{"compound": "SrNi5P3", "space_group": "Cmcm", "method": "DFT (r2SCAN)", "ρ [g cm⁻³]": 6.52, "signed distance to the hull of all other phases (positive above) [meV/atom]": -12, "cohesive energy per atom [eV per atom]": 4.68, "N(EF) [per eV per atom]": 0.49}
{"compound": "CdTh2N2", "space_group": "I4/mmm", "method": "DFT (r2SCAN)", "ρ [g cm⁻³]": 9.09, "signed distance to the hull of all other phases (positive above) [meV/atom]": -7, "cohesive energy per atom [eV per atom]": 5.92, "N(EF) [per eV per atom]": 0.32}